Simulation summary

formula & space group & method & result \\
\hline
Cu2 Ni1 Se4 & P$\bar{1}$ & DFT (r2SCAN) & mean Bader basin volume (Cu) 12.3 Å³; mean Bader basin volume (Ni) 11.1 Å³; mean Bader basin volume (Se) 22.5 Å³ \\
Ag3 Cs3 S8 Ta2 & C2 & r2SCAN+rVV10 & mean Bader basin volume (Cs) 38.4 Å³; mean Bader basin volume (Ag) 22.3 Å³; mean Bader basin volume (Ta) 13.8 Å³; mean Bader basin volume (S) 32.5 Å³ \\
wurtzite BP & - & DFT (r2SCAN) & mean Bader basin volume (B) 6.5 Å³; mean Bader basin volume (P) 16.9 Å³ \\
Ta4Nb2In3C3 & C2/c & DFT (r2SCAN) & mean Bader basin volume (Ta) 14.6 Å³; mean Bader basin volume (Nb) 14.2 Å³; mean Bader basin volume (In) 22.3 Å³; mean Bader basin volume (C) 11.2 Å³ \\
Pt2 Se6 Sn1 & C2/m & r2SCAN+rVV10 & mean Bader basin volume (Pt) 17.6 Å³; mean Bader basin volume (Sn) 16.7 Å³; mean Bader basin volume (Se) 26.6 Å³ \\
Cl3 F1 Hg1 Tl2 & Immm & r2SCAN+rVV10 & mean Bader basin volume (Tl) 31.9 Å³; mean Bader basin volume (Hg) 17.9 Å³; mean Bader basin volume (Cl) 30.0 Å³; mean Bader basin volume (F) 15.5 Å³ \\
Cu2 Te4 W1 & P$\bar{4}$2m & r2SCAN+rVV10 & mean Bader basin volume (Cu) 15.4 Å³; mean Bader basin volume (W) 18.4 Å³; mean Bader basin volume (Te) 37.3 Å³ \\
HfCo4B4 & P42/n & DFT (r2SCAN) & mean Bader basin volume (Hf) 11.7 Å³; mean Bader basin volume (Co) 9.9 Å³; mean Bader basin volume (B) 7.7 Å³ \\
Fe3 Mn1 Pt12 & P4/mmm & DFT (r2SCAN) & mean Bader basin volume (Mn) 9.6 Å³; mean Bader basin volume (Fe) 9.5 Å³; mean Bader basin volume (Pt) 16.5 Å³ \\
FrRbAs3 & Fmmm & r2SCAN+rVV10 & mean Bader basin volume (Fr) 46.8 Å³; mean Bader basin volume (Rb) 29.3 Å³; mean Bader basin volume (As) 36.7 Å³ \\
Au1 Cl5 Fr2 & I4mm & r2SCAN+rVV10 & mean Bader basin volume (Fr) 41.3 Å³; mean Bader basin volume (Au) 20.5 Å³; mean Bader basin volume (Cl) 30.4 Å³ \\
Co1 Cu1 Hf1 Sc1 & F$\bar{4}$3m & DFT (r2SCAN) & mean Bader basin volume (Sc) 10.7 Å³; mean Bader basin volume (Hf) 15.5 Å³; mean Bader basin volume (Co) 20.0 Å³; mean Bader basin volume (Cu) 18.7 Å³ \\
F8 Ga2 Sn1 & P$\bar{3}$m1 & DFT (r2SCAN) & mean Bader basin volume (Ga) 7.8 Å³; mean Bader basin volume (Sn) 19.5 Å³; mean Bader basin volume (F) 15.3 Å³ \\
B3 Fe1 Mn1 & Cmcm & DFT (r2SCAN) & mean Bader basin volume (Mn) 8.2 Å³; mean Bader basin volume (Fe) 9.1 Å³; mean Bader basin volume (B) 7.4 Å³ \\
Ni5 Pt7 & C2 & DFT (r2SCAN) & mean Bader basin volume (Ni) 10.3 Å³; mean Bader basin volume (Pt) 16.0 Å³ \\
Mg2ZnGa & P21/m & DFT (r2SCAN) & mean Bader basin volume (Mg) 7.1 Å³; mean Bader basin volume (Zn) 28.1 Å³; mean Bader basin volume (Ga) 31.3 Å³ \\
F6 Na1 Re1 Tl1 & P$\bar{3}$1c & DFT (r2SCAN) & mean Bader basin volume (Na) 8.4 Å³; mean Bader basin volume (Tl) 32.5 Å³; mean Bader basin volume (Re) 11.8 Å³; mean Bader basin volume (F) 17.0 Å³ \\
C10H10N4O & Cc & r2SCAN+rVV10 & mean Bader basin volume (C) 10.1 Å³; mean Bader basin volume (H) 5.6 Å³; mean Bader basin volume (O) 15.2 Å³; mean Bader basin volume (N) 14.3 Å³ \\
C$_8$H$_{13}$CdCl$_2$N$_5$O$_4$ & P$\bar{1}$ & r2SCAN+rVV10 & mean Bader basin volume (Cd) 15.7 Å³; mean Bader basin volume (C) 7.0 Å³; mean Bader basin volume (O) 15.4 Å³; mean Bader basin volume (N) 14.5 Å³; mean Bader basin volume (H) 4.3 Å³; mean Bader basin volume (Cl) 32.5 Å³ \\
Sc2SnN & R-3m & DFT (r2SCAN) & mean Bader basin volume (Sc) 10.8 Å³; mean Bader basin volume (Sn) 31.0 Å³; mean Bader basin volume (N) 15.2 Å³ \\
In1 Pt1 Sr1 & P2$_1$/m & DFT (r2SCAN) & mean Bader basin volume (Sr) 18.8 Å³; mean Bader basin volume (Pt) 31.5 Å³; mean Bader basin volume (In) 23.2 Å³ \\
C4 Fe1 Lu2 & Ibam & DFT (r2SCAN) & mean Bader basin volume (Lu) 12.8 Å³; mean Bader basin volume (Fe) 10.9 Å³; mean Bader basin volume (C) 11.9 Å³ \\
Ag3 Ga6 Zn2 & R$\bar{3}$m & DFT (r2SCAN) & mean Bader basin volume (Ag) 18.2 Å³; mean Bader basin volume (Zn) 15.1 Å³; mean Bader basin volume (Ga) 16.6 Å³ \\
La2Ni2Ga & Immm & DFT (r2SCAN) & mean Bader basin volume (La) 22.6 Å³; mean Bader basin volume (Ni) 18.0 Å³; mean Bader basin volume (Ga) 21.2 Å³ \\